Calculated properties

O12Pb5Sn3 (space group #1) was studied in LDA (remark: doubtful: it includes the strain energy of another functional's geometry), where its energy of formation equals -1.39 eV/atom.
Within r²SCAN, CuRhScZn (space group #216) is found to have an energy of formation of -0.51 eV/atom.
Within r²SCAN+D3(BJ)-ATM, BaMg2O8Sb2 (space group #148) is found to have an energy of formation of -2.21 eV/atom.
Co6MnSi4V (space group #12) was studied in SevenNet-0 (machine-learned potential) (remark: doubtful: it relaxed to a cell whose proportions differ from the given one's by over 8%), where its energy of formation equals -0.46 eV/atom.
Pd2VZn (space group #123) was studied in r²SCAN, where its energy of formation equals -0.38 eV/atom.
O5Sc2Sr2 (space group #12) was studied in r²SCAN+D3(BJ)-ATM, where its energy of formation equals -3.47 eV/atom.
Cd3FI2P (space group #6) was studied in MS-PBEl, where its energy of formation equals -0.67 eV/atom.
Within GGA-PBEsol, NaAlSnPbO6 (space group R3) is found to have an energy of formation of -1.81 eV/atom.
AsIn4N2Sb (space group #25) was studied in BEEF-vdW, where its energy of formation equals 0.24 eV/atom.
Ni2SnZr2 (space group #65) was studied in LDA, where its energy of formation equals -0.62 eV/atom.
BiInSbTe (space group #2) was studied in PET-OMat-S (machine-learned potential), where its energy of formation equals -0.11 eV/atom.
Within MACE-MPA-0 (machine-learned potential), BaCuMg2 (space group #160) is found to have an energy of formation of -0.02 eV/atom.
Pb3ZnSeTe3 (space group Pm) was studied in GGA-PBEsol, where its energy of formation equals -0.30 eV/atom.
Al7P2Sb5 (space group R3m) was studied in PET-MAD-S 1.6+D3(BJ) (machine-learned potential), where its energy of formation equals -0.29 eV/atom.
PtPdNi2Si2 (space group P4mm) was studied in GGA-PBEsol, where its energy of formation equals -0.72 eV/atom.
AlBiCdTe (space group #160) was studied in r²SCAN+D3(BJ) (remark: doubtful: it includes the strain energy of another functional's geometry), where its energy of formation equals -0.24 eV/atom.
Within HSE, PdSiSr (space group #194) is found to have an energy of formation of -0.69 eV/atom.
Ti2MnB2 (space group Cmmm) was studied in SevenNet-0 (machine-learned potential), where its energy of formation equals -0.81 eV/atom.
Within r²SCAN, CdMgPt2 (space group #139) is found to have an energy of formation of -0.65 eV/atom.
Within TPSS, N2TiZr3 (space group #38) (remark: doubtful: it includes the strain energy of another functional's geometry) is found to have an energy of formation of -1.31 eV/atom.
Cu2Ga2La (space group #139) was studied in r²SCAN, where its energy of formation equals -0.48 eV/atom.
As4CdGa4Te (space group #160) was studied in r²SCAN+D3(BJ)-ATM, where its energy of formation equals -0.40 eV/atom.
Within WC, Rb4PdPtSe4 (space group C2/m) (remark: doubtful: it includes the strain energy of another functional's geometry) is found to have an energy of formation of -0.89 eV/atom.
Within r²SCAN, ZrMn2Co2Cu (space group Imm2) (remark: not the ground state; doubtful: it relaxed to a cell whose proportions differ from the given one's by over 8%) is found to have an energy of formation of -0.08 eV/atom.